First-principles data

compound  symmetry  case  theory  result
lisitsynite (KBSi2O6)  -  +3% uniaxial strain parallel to [001]  PET-OMat-S+D3(BJ) (machine-learned potential)  strain energy per atom 4.838 meV per atom; uniaxial stress (tension positive) 4.223 GPa
As2Se3 (diarsenic triselenide)  #12  biaxially strained by +3% in the (100) plane  DFT-LDA  strain energy per atom 12.96 meV per atom; average in-plane stress (tensile positive) 2.954 GPa
BaCa3O4  C2/m  -0.75% biaxial strain in the (010) plane  PBE+D3(BJ)  strain energy per atom 1.034 meV per atom; average in-plane stress (tensile positive) -1.403 GPa
Cd2Zn3SeTe4  #160  -2.4% uniaxial strain parallel to [1-100]  Stillinger-Weber (force field)  strain energy per atom 3.245 meV per atom; uniaxial stress (tension positive) -1.417 GPa